Formula, System, Theory, Remark, Result
gas-phase reaction Ru(C2H5)Cp(CO)2 + cyclo[NHSiH2NHSiH2] → Ru(cyclo[NSiH2NHSiH2])Cp(CO)2 + C2H6, second reactant: a molecular model of a silazane ring of two Si; surface modeled: silicon nitride, ωB97M-V//ωB97X-D3(BJ), not checked against measurements; a structure keeps a stray imaginary mode, enthalpy of reaction at 298 K -2.9 kJ mol⁻¹; molar Gibbs energy change on reaction at 100 °C and a pressure of 1 bar 5.9 kJ mol⁻¹; molar Gibbs energy change on reaction at 200 °C and a pressure of 1 bar 9.1 kJ mol⁻¹; molar Gibbs energy change on reaction at 300 °C and a pressure of 1 bar 12.6 kJ mol⁻¹; molar Gibbs energy change on reaction at 400 °C and a pressure of 1 bar 16.2 kJ mol⁻¹
gas-phase ligand-exchange reaction TaI5 + AlH(CH3)2 → TaHI4 + Al(CH3)2I, -, PBE0-D3(BJ)//ωB97X-D3(BJ), not checked against measurements, enthalpy of reaction at 298 K -63.7 kJ mol⁻¹